40 nm of silicon doped with phosphorus to 1×10²¹ cm⁻³ over a background boron concentration of 1×10¹⁸ cm⁻³ following a 0.0012 s anneal at 1120 °C
functional: VASP (r²SCAN) with the Fermi model
extent of dopant drive-in: 2.41 nm
Rs: 146 Ω/sq
profile slope at xj: 0.331 nm/decade
active doping level at the surface: 23.0 10¹⁹ cm⁻³